Calculated properties

formula & symmetry & case & theory & result \\
\hline
tetragonal NiSe$_4$Y$_5$ & I4/m & (001) surface plane, 11.4 Å film & PBEsol+DMFT & largest paramagnetic-state d-shell local moment at long times 0.041 μ_B; largest equal-time local magnetic moment of any d shell 1.043 μ_B; mass enhancement factor 1.015 \\
hexagonal As$_2$MoSc$_6$ & P$\bar{6}$2m & (10$\bar{1}$0) surface plane, 6.3 Å film & r2SCAN meta-GGA & avg. NN distance r$_{NN}$ 2.729 angstrom; extent of the slab's atomic coordinates along the surface normal 4.689 angstrom; separation of the closest pair of atoms 2.648 angstrom \\